Compound & Symmetry & Theory & Result \\
\hline
Cu5AgAu4 & Pmmm, no. 47 & r2SCAN meta-GGA & ε_1 at 633 nm -9.9; imaginary permittivity ε″ at 633 nm 6.7 \\
MgCoZn & Imma, no. 74 & r2SCAN meta-GGA & cobalt 3d density of states at the Fermi energy per eV per cobalt atom 0.48; zinc 3d density of states at the Fermi energy per eV per zinc atom 0.010 \\
Ba6IrAg2Au & P21/c & r2SCAN meta-GGA & barium 5d density of states at the Fermi energy per eV per barium atom 0.59; iridium 5d density of states at the Fermi energy per eV per iridium atom 0.13; silver 4d density of states at the Fermi energy per eV per silver atom 0.014; gold 5d density of states at the Fermi energy per eV per gold atom 0.020 \\
C15H12S8 & P2_1/c, no. 14 & HSE06 hybrid DFT & theoretical VBM–CBM gap 2.55 eV \\